Nb_Ga-doped α-Ga₂O₃ (R-3c) at 6.25% Ga-site occupancy (2.6×10^21 cm^-3) (neutral dopants on a regular lattice, r2SCAN cell of the dopant-free crystal, SOC off) was studied in r²SCAN (remark: the same calculation in HSE06 missed its lab check; dopant states pin the Fermi level, so the carrier count is an estimate), where its calculated change in the gap between the host-like VBM and CBM on doping equals 0.297 eV.
Within TASK on r2SCAN geometries, bulk AlSb (F-43m) in which O substitutes for 6.25% of the Sb (N_O = 1.1×10²¹ cm⁻³) (neutral-dopant supercell, cell held at the pristine r2SCAN+rVV10 lattice, point symmetry 3m at the site, spin-orbit coupling omitted) (remark: not checked against measurements; other states lie between the host-like edges) is found to have a calculated change in the gap between the host-like VBM and CBM on doping of 0.026 eV.
Within r2SCAN on r2SCAN+rVV10 geometries, 2H-MoTe₂ (P63/mmc) substitutionally doped with tantalum to 5.4×10²⁰ cm⁻³ (4.17% of the molybdenum sites) (bulk layered structure, periodically repeated neutral impurities, r2SCAN+rVV10 lattice of the pure host, spin-orbit coupling not included) (remark: the same calculation in HSE06 missed its lab check) is found to have a calculated change in the gap between the host-like VBM and CBM on doping of -0.016 eV.
hexagonal InN (P63mc) with Te substituting for 6.25% of the N atoms (2.0×10²¹ cm⁻³) (neutral dopants on a regular lattice, r2SCAN cell of the dopant-free crystal, SOC off) was studied in TASK on r2SCAN geometries (remark: the same calculation in HSE06 missed its lab check), where its calculated change in the gap between the host-like VBM and CBM on doping equals -0.319 eV.
Within r²SCAN, Ga-substituted Si₃Ge (P-4m2, 0.694% of Si atoms replaced, dopant density 2.5×10²⁰ cm⁻³) (ordered-alloy crystal, periodically repeated neutral dopant, C2v site next to 2 Si and 2 Ge, fixed undoped r2SCAN cell, no spin–orbit coupling) (remark: the same calculation in HSE06 missed its lab check; another form is close in energy, and other methods may prefer it) is found to have a calculated change in the gap between the host-like VBM and CBM on doping of -0.041 eV.
GaN (P63mc) with Sb on 1.39% of the N sites (6.1×10²⁰ cm⁻³) (periodic array of neutral dopants, at the undoped r2SCAN lattice, no spin-orbit coupling) was studied in TASK on r2SCAN geometries (remark: the same calculation in HSE06 missed its lab check; other states lie between the host-like edges), where its calculated change in the gap between the host-like VBM and CBM on doping equals 0.127 eV.
Zn-substituted GaAlAs₂ (P-4m2, 3.12% of Al atoms replaced, dopant density 3.4×10²⁰ cm⁻³) (ordered alloy, periodically repeated neutral dopants, lattice constants fixed at the undoped r2SCAN values, no SOC) was studied in LAK on r2SCAN geometries (remark: the same calculation in HSE06 missed its lab check), where its calculated change in the gap between the host-like VBM and CBM on doping equals -0.051 eV.
Within LAK on r2SCAN geometries, In₂O₃ (Ia-3) doped with iodine to 4.8×10²⁰ cm⁻³ (1.04% of the oxygen sites) (neutral dopants on a regular lattice, r2SCAN cell of the dopant-free crystal, SOC off) (remark: the same calculation in HSE06 missed its lab check) is found to have a calculated change in the gap between the host-like VBM and CBM on doping of 0.035 eV.
InAlP₂ (P-4m2) at a substitutional Si doping level of 1.4×10²¹/cm³ (12.5% of In positions) (ordered alloy, periodically repeated neutral dopants, lattice constants fixed at the undoped r2SCAN values, no SOC) was studied in HSE06 on r2SCAN geometries (remark: this method missed its lab check), where its calculated change in the gap between the host-like VBM and CBM on doping equals -0.112 eV.
Within LAK on r2SCAN geometries, P-site-doped AlP (F-43m) with 3.8×10²⁰ O atoms per cm³ (1.56% of that sublattice) (neutral dopant in a 3m configuration, repeated periodically, cell clamped at the dopant-free r2SCAN lattice, SO coupling ignored) (remark: not checked against measurements; other states lie between the host-like edges) is found to have a calculated change in the gap between the host-like VBM and CBM on doping of 0.012 eV.
bulk GaP (F-43m) in which Si substitutes for 6.25% of the Ga (N_Si = 1.5×10²¹ cm⁻³) (neutral dopants on a regular lattice, r2SCAN cell of the dopant-free crystal, SOC off) was studied in LAK on r2SCAN geometries (remark: the same calculation in HSE06 missed its lab check), where its calculated change in the gap between the host-like VBM and CBM on doping equals -0.047 eV.
bulk BAs (F-43m) in which Si substitutes for 3.12% of the As (N_Si = 1.1×10²¹ cm⁻³) (neutral dopants on a regular lattice, r2SCAN cell of the dopant-free crystal, SOC off) was studied in HSE06 on r2SCAN geometries (remark: this method missed its lab check), where its calculated change in the gap between the host-like VBM and CBM on doping equals -0.083 eV.